Calculated properties

crystal  functional  remark  penetration barrier through the sheet from the landing site [eV]
individual Ni atom on free-standing graphene with a pore-6 defect (six atoms of one ring removed), its 6 edge atoms each decorated with a single H  HSE06+rVV10 on r²SCAN+rVV10 geometries  not checked against measurements  0.78
single In atom on free-standing graphene with a divacancy, 4 rim atoms replaced by N and O in turn  r²SCAN+rVV10  not checked against measurements  2.26
single Al atom on free-standing graphene with a six-atom vacancy (one ring removed) whose 6 edge atoms are substituted by O  r²SCAN+rVV10  not checked against measurements; the atom falls into the opening, which then holds it  0.00
single S atom on a pristine freestanding 1H-WS2 monolayer  rev-vdW-DF2 on r²SCAN+rVV10 geometries  r2SCAN+rVV10 missed the one such barrier measured; bonds of the sheet break open; the guest pulls one of the sheet's atoms from its place; the atom probably desorbs more easily than it passes; changing places with one of the sheet's atoms may be far easier; changing places with one of the sheet's atoms is probably far easier; partly strain, at r2SCAN+rVV10's lattice constant  5.66